DFT results

| formula | system | method | remark | isotropic part of the ⁶⁷Zn hyperfine interaction [MHz] | smallest-magnitude principal value of the ⁶⁷Zn hyperfine tensor [MHz] | intermediate-magnitude principal value of the ⁶⁷Zn hyperfine tensor [MHz] | ⁶⁷Zn hyperfine coupling Azz (largest-magnitude principal value) [MHz] |
|---|---|---|---|---|---|---|---|
| amorphous In-Zn-O with In:Zn = 1:5 | Zn atom (neighbours O at 1.97, 1.98 and 2.00 Å; nearest metal Zn at 2.81 Å; 1.9 Å from the defect) at an O vacancy with one H 2.0 Å away (charge 0; as H on metal; the missing O was bonded to 4 Zn; the metals nearest to the vacant site are Zn at 1.9 Å, Zn at 1.9 Å, Zn at 2.3 Å, Zn at 2.4 Å and Zn at 3.4 Å) | r²SCAN | not checked against measurements; a learned potential made the glass; it may ionize in a larger cell; the isotropic part lacks core polarization; this form is never the stable one in HSE06 | 209 | 201 | 202 | 224 |